transition-state theory on r2SCAN+rVV10 gives the reaction SiH3(NSi2H6) → SiH2(NSi2H6)* + H* at a full inhibitor layer of butanethiol (bound by BuSH → C4H9S* + ½ H2; 6.1 per nm²), less one molecule per cell, on clean (110) facet of W (supercell area 1.48 nm², p_gas = 10 Pa) (remark: not checked against measurements; from a constrained structure, not a true saddle; other bonds change too; the reference layer relaxed to a lower form; the top may be a constrained point on the way into the layer; with estimated vibrations) an activation energy for reaction out of the adsorbed state from the Arrhenius equation at 250 °C of 0.41 eV, a lg(A/s⁻¹) for the forward reaction of the adsorbed reactant, T = 250 °C of 12.1, a decadic logarithm of the rate coefficient in s⁻¹ for reaction out of the adsorbed state at 250 °C of 8.1, a log10 of the backward rate constant (s⁻¹) at 250 °C of -5.3 and a log10 of the reactive uptake coefficient at 250 °C of -5.2.